Calculated properties

| crystal | symmetry | case | method | remark | result |
|---|---|---|---|---|---|
| Sc3Rh2 | - | (0001) film, about 11 Å thick | MS1 | - | density of states N(E) averaged over approximately E_F ± 0.2 eV 0.773 states/eV per atom |
| AsTe2 | - | (0001) slab, about 11 Å thick | HSE06 | - | density of states N(E) averaged over approximately E_F ± 0.2 eV 0.864 states/eV per atom |
| Fe5Al2 | R-3m, rhombohedral | - | r2SCAN | - | density of states N(E) averaged over approximately E_F ± 0.2 eV 0.628 states/eV per atom; spin polarisation in the vicinity of the Fermi level -44.22 %; maximum local spin moment 2.567 μB |
| PtBi2 | Pnnm | (001) surface, 10.4 Å film | vdW-DF-cx | doubtful | density of states N(E) averaged over approximately E_F ± 0.2 eV 0.505 states/eV per atom |
| La4RhPd(101) surface | P4/mcc, tetragonal | 4.7 Å film | r2SCAN+SOC | - | density of states N(E) averaged over approximately E_F ± 0.2 eV 0.983 states/eV per atom |
| Au2Zn3(100) surface | Fdd2, orthorhombic | 6.9 Å film | r2SCAN+D4 | - | density of states N(E) averaged over approximately E_F ± 0.2 eV 0.225 states/eV per atom |
| SrScIn | - | (100) film, about 7 Å thick (on the ordered crystal's own axes) | TM | - | density of states N(E) averaged over approximately E_F ± 0.2 eV 1.066 states/eV per atom |
| VNi2Al | P4/mmm | (110) surface, 5.6 Å film | LDA | - | density of states N(E) averaged over approximately E_F ± 0.2 eV 0.922 states/eV per atom |
| TiTe2 | R-3m, rhombohedral | freestanding sheet, 1 layer | r2SCAN+D3(BJ) | - | density of states N(E) averaged over approximately E_F ± 0.2 eV 0.416 states/eV per atom |
| BaRu2Ge2 | Fddd | (100) surface, 6.3 Å film | PBEsol | - | density of states N(E) averaged over approximately E_F ± 0.2 eV 0.867 states/eV per atom |
| Ru4Pt3(110) surface | I4/mmm, tetragonal | 3.8 Å film | PBEsol | - | density of states N(E) averaged over approximately E_F ± 0.2 eV 1.526 states/eV per atom |
| Heusler PrAu2In(110) surface | - | 5.0 Å film | LDA+U | doubtful: the cells may be in different spin or electronic states, so their differences needn't come from the stated change | density of states N(E) averaged over approximately E_F ± 0.2 eV 0.606 states/eV per atom; spin polarisation in the vicinity of the Fermi level 4.22 %; maximum local spin moment 1.984 μB |